Relaxed structures from a DFT study of CCC adsorbed on Ru(10-15) precovered with 14.8 O per nm²

They can include metastable forms and reference structures, such as a clean host or a free molecule. Learned potentials proposed many of the starting structures, and made any amorphous part.

A slab (C3O20Ru80), relaxed in rev-vdW-DF2 with the first 40 atoms held:
103
Lattice="12.5651 0 0 -1.1695 10.7792 0 0 0 22.5" pbc="T T F"
Ru 6.883 0.747 6
Ru 6.591 3.442 6
Ru 6.299 6.136 6
Ru 6.006 8.831 6
Ru 0.308 0.034 6.134
Ru 0.016 2.728 6.134
Ru -0.276 5.423 6.134
Ru -0.569 8.118 6.134
Ru 4.544 1.856 6.804
Ru 4.252 4.551 6.804
Ru 3.96 7.246 6.804
Ru 3.667 9.941 6.804
Ru 10.535 1.143 6.937
Ru 10.242 3.838 6.937
Ru 9.95 6.533 6.937
Ru 9.657 9.227 6.937
Ru 2.498 0.271 7.607
Ru 2.205 2.966 7.607
Ru 1.913 5.661 7.607
Ru 1.621 8.355 7.607
Ru 8.196 2.252 7.741
Ru 7.903 4.947 7.741
Ru 7.611 7.642 7.741
Ru 7.318 10.337 7.741
Ru 0.159 1.381 8.411
Ru -0.134 4.075 8.411
Ru -0.426 6.77 8.411
Ru -0.718 9.465 8.411
Ru 6.149 0.667 8.544
Ru 5.857 3.362 8.544
Ru 5.564 6.057 8.544
Ru 5.272 8.752 8.544
Ru 10.385 2.49 9.214
Ru 10.092 5.185 9.214
Ru 9.8 7.88 9.214
Ru 9.508 10.574 9.214
Ru 3.81 1.777 9.348
Ru 3.518 4.471 9.348
Ru 3.225 7.166 9.348
Ru 2.933 9.861 9.348
Ru 8.338 0.898 9.986
Ru 8.059 3.585 10.014
Ru 7.746 6.304 10.014
Ru 7.446 9.009 9.99
Ru 1.732 0.184 10.128
Ru 1.461 2.87 10.113
Ru 1.169 5.574 10.111
Ru 0.863 8.276 10.165
Ru 5.929 2.006 10.812
Ru 5.717 4.739 10.82
Ru 5.409 7.388 10.796
Ru 5.081 10.089 10.816
Ru 12.009 1.274 10.94
Ru 11.696 3.999 10.93
Ru 11.378 6.678 10.929
Ru 11.088 9.389 10.927
Ru 3.943 0.558 11.6
Ru 3.695 3.04 11.622
Ru 9.415 5.085 11.644
Ru 3.467 5.9 11.596
Ru 3.176 8.426 11.571
Ru 9.099 7.779 11.728
Ru 8.822 10.518 11.736
Ru 9.664 2.433 11.798
Ru 1.58 1.586 12.476
Ru 1.163 4.146 12.484
Ru 0.79 6.882 12.534
Ru 7.528 0.803 12.565
Ru 7.288 3.548 12.566
Ru 6.637 8.873 12.612
Ru 0.399 9.397 12.596
Ru 7.173 6.212 12.724
O 2.377 9.802 12.82
O 3.172 4.434 12.957
O 9.393 1.012 13.147
O 2.802 7.101 13.074
O 8.527 9.113 13.091
C 9.984 3.832 13.296
C 9.256 6.328 13.347
Ru 11.76 2.91 13.437
Ru 11.085 7.527 13.51
Ru 4.282 10.028 13.537
Ru 5.154 1.931 13.596
Ru 5.078 4.62 13.614
Ru 10.895 10.608 13.587
Ru 4.732 7.303 13.652
C 9.898 5.137 13.799
O 1.392 0.167 13.873
O 7.056 2.141 13.95
O 1.17 2.831 13.968
O 0.831 5.482 13.963
O 6.178 10.239 14.003
O 6.995 4.777 14.095
O 6.636 7.548 14.096
O 0.382 8.085 14.067
O 11.471 1.351 14.462
O 10.516 9.059 14.491
Ru 11.679 5.291 14.742
O 4.732 0.541 14.783
O 4.602 3.215 14.854
O 4.617 5.915 14.943
O 4.133 8.661 14.859
O 11.432 5.287 16.388

A slab (O20Ru80), relaxed in rev-vdW-DF2 with the first 40 atoms held:
100
Lattice="12.5651 0 0 -1.1695 10.7792 0 0 0 22.5" pbc="T T F"
Ru 6.883 0.747 6
Ru 6.591 3.442 6
Ru 6.299 6.136 6
Ru 6.006 8.831 6
Ru 0.308 0.034 6.134
Ru 0.016 2.728 6.134
Ru -0.276 5.423 6.134
Ru -0.569 8.118 6.134
Ru 4.544 1.856 6.804
Ru 4.252 4.551 6.804
Ru 3.96 7.246 6.804
Ru 3.667 9.941 6.804
Ru 10.535 1.143 6.937
Ru 10.242 3.838 6.937
Ru 9.95 6.533 6.937
Ru 9.657 9.227 6.937
Ru 2.498 0.271 7.607
Ru 2.205 2.966 7.607
Ru 1.913 5.661 7.607
Ru 1.621 8.355 7.607
Ru 8.196 2.252 7.741
Ru 7.903 4.947 7.741
Ru 7.611 7.642 7.741
Ru 7.318 10.337 7.741
Ru 0.159 1.381 8.411
Ru -0.134 4.075 8.411
Ru -0.426 6.77 8.411
Ru -0.718 9.465 8.411
Ru 6.149 0.667 8.544
Ru 5.857 3.362 8.544
Ru 5.564 6.057 8.544
Ru 5.272 8.752 8.544
Ru 10.385 2.49 9.214
Ru 10.092 5.185 9.214
Ru 9.8 7.88 9.214
Ru 9.508 10.574 9.214
Ru 3.81 1.777 9.348
Ru 3.518 4.471 9.348
Ru 3.225 7.166 9.348
Ru 2.933 9.861 9.348
Ru 8.339 0.9 9.984
Ru 8.067 3.606 9.999
Ru 7.765 6.296 10.002
Ru 7.454 9.014 9.993
Ru 1.732 0.181 10.129
Ru 1.466 2.883 10.104
Ru 1.181 5.585 10.093
Ru 0.877 8.268 10.131
Ru 5.944 2.026 10.807
Ru 5.7 4.712 10.795
Ru 5.407 7.404 10.802
Ru 5.106 10.078 10.817
Ru 12.007 1.282 10.929
Ru 11.672 4.011 10.926
Ru 11.394 6.633 10.916
Ru 11.101 9.42 10.93
Ru 3.978 0.564 11.599
Ru 3.681 3.056 11.644
Ru 3.482 5.878 11.62
Ru 3.153 8.397 11.615
Ru 9.634 2.443 11.725
Ru 9.35 5.103 11.666
Ru 9.06 7.767 11.732
Ru 8.862 10.543 11.769
Ru 1.236 4.126 12.418
Ru 7.557 0.823 12.549
Ru 1.596 1.606 12.508
Ru 7.351 3.575 12.532
Ru 0.929 7.019 12.468
Ru 7.101 6.202 12.571
Ru 6.72 8.889 12.607
Ru 0.49 9.576 12.627
O 2.474 9.832 12.869
O 3.204 4.438 13.026
O 9.406 1.093 13.143
O 2.88 7.068 13.145
Ru 11.255 7.902 13.109
O 8.622 9.108 13.145
Ru 11.865 2.701 13.192
Ru 5.202 1.943 13.583
Ru 5.116 4.63 13.627
Ru 11.006 5.147 13.583
O 0.351 5.473 13.611
Ru 4.37 10.03 13.563
Ru 4.809 7.303 13.688
Ru 10.852 10.417 13.756
O 1.302 0.236 13.941
O 7.11 2.181 13.921
O 1.174 2.896 13.976
O 7.084 4.841 14.016
O 6.74 7.509 14.028
O 0.494 8.145 14.032
O 6.266 10.253 14.003
O 11.423 1.315 14.36
O 10.614 8.894 14.706
O 4.843 0.553 14.801
O 4.711 3.217 14.876
O 10.012 5.141 14.926
O 4.261 8.675 14.899
O 4.703 5.924 14.979
